{"formula": "amorphous In-Ga-Zn oxide (In:Ga:Zn = 3:1:1)", "case": "In atom (neighbours O at 2.10, 2.12, 2.16, 2.16, 2.18 and 2.59 Å; nearest metal Zn at 2.90 Å; 2.96 Å from the defect) at interstitial H (charge +1; as a hydroxyl; nearest metals Ga at 2.4 Å, Zn at 2.4 Å, Zn at 2.7 Å, In at 3.0 Å and In at 3.2 Å)", "xc": "r²SCAN ΔSCF", "remark": "not checked against measurements; a learned potential made the glass; without the cell's charged background, about 0.2 eV higher per unit of positive charge", "core-electron binding energy shift ΔCEBE of In 3d from the In mean in the defect-free film [eV]": -0.17}
{"formula": "amorphous InGaZnO_x (In/Ga/Zn molar ratio 10/1/1)", "case": "In atom (with a share of the trapped electrons; neighbours O at 2.16, 2.21, 2.21 and 2.35 Å; nearest metal In at 3.00 Å; 1.96 Å from the defect) at an O vacancy (charge 0; the missing O was bonded to 4 In; nearest metals In at 1.7 Å, In at 2.0 Å, In at 2.5 Å, In at 2.9 Å and Zn at 3.7 Å)", "xc": "r²SCAN ΔSCF", "remark": "not checked against measurements; a learned potential made the glass", "core-electron binding energy shift ΔCEBE of In 3d from the In mean in the defect-free film [eV]": -0.19}
{"formula": "HfO2 on InGa3Zn2O8 (both amorphous)", "case": "In atom (bonded to 6 O at 2.09 to 2.41 Å; 3.0 Å from the defect's centre; 2.0 Å into the amorphous InGa3Zn2O8 from the interface) at a Ga vacancy with added H (charge -2; 3.0 Å into the amorphous InGa3Zn2O8 from the interface) in a stack", "xc": "HSE06 ΔSCF", "remark": "atoms' shifts narrowly missed their lab check; one small model of the interface; includes a wider rearrangement of the stack; an unsure alignment", "defect-induced shift in the In 3d binding energy of the same atom [eV]": -0.47}
{"formula": "amorphous ternary oxide containing indium and gallium in a mole ratio of 2 to 1", "case": "In atom (neighbours O at 2.03, 2.04, 2.11, 2.16 and 2.19 Å; nearest metal In at 3.13 Å), defect-free, melt-quenched sample 4", "xc": "LAK ΔSCF on r²SCAN geometries", "remark": "not checked against measurements; a learned potential made the glass", "core-electron binding energy shift ΔCEBE of In 3d from the In mean in the defect-free film [eV]": -0.44}